| crystal | space group | case | functional | result | experimental value |
|---|---|---|---|---|---|
| triclinic InAsSSe3 | P1, No. 1 | - | AM05 | mean atomic volume 28.8 Å^3/atom | - |
| tetragonal Y3Au2In | P4/mmm, No. 123 | - | DFT-PBEsol | average DOS within approximately ±0.4 eV of the Fermi level 0.707 states/eV per atom; highest Gamma-point phonon wavenumber of the calculated cell 177.3 1/cm | - |
| tetragonal TaZnAl2 | I-4m2, No. 119 | using the WZnAl2 cell parameters | r2SCAN+rVV10 | calculated bandgap 0.00 eV | - |
| Mg4ZnCd3Hg4 | P-43m | - | r2SCAN+SOC | mean atomic volume 23.2 Å^3/atom | - |
| ZrTiTa2Si2 | I4mm | - | hybrid DFT (HSE06) | mean atomic volume 17.3 Å^3/atom | - |
| orthorhombic YCu4Ga | Cmmm, No. 65 | - | DFT (r2SCAN) | mean atomic volume 15.0 Å^3/atom | - |
| SnGe4SiN8 | R3m | - | DFT-PBEsol | static dielectric constant κ 16.8 | - |
| rhombohedral Mg2Zn3S4Te | R3m, No. 160 | biaxially strained by -1.5% in the (0001) plane | mBEEF | calculated bandgap 0.86 eV | - |
| tetragonal BaSrGa2Sn2 | P4mm, No. 99 | using the BaSrGa2Al2 cell parameters | DFT (LDA) | average DOS within approximately ±0.2 eV of the Fermi level 0.664 states/eV per atom | - |
| rhombohedral Ti2W3 | R-3m, No. 166 | - | hybrid DFT (HSE06) | lowest zone-centre optic mode frequency (negative when imaginary) 153.2 1/cm | - |
| orthorhombic TiPtNi2 | Cmcm, No. 63 | - | hybrid DFT (HSE06) | calculated bandgap 0.00 eV | - |
| monoclinic K2CdSnS4 | C2, No. 5 | [010] axis strained uniaxially by +0.8% | DFT (r2SCAN) | a 9.570 Å; lattice parameter b 8.979 Å; unit-cell parameter c 7.168 Å; ρ_calc 3.160 g/cm3; average nearest-neighbour interatomic distance 2.612 Å; minimum first-shell distance around K 3.042 Å | unstrained K2CdSnS4 (monoclinic): density = 3.209 g/cm³ (X-ray density) |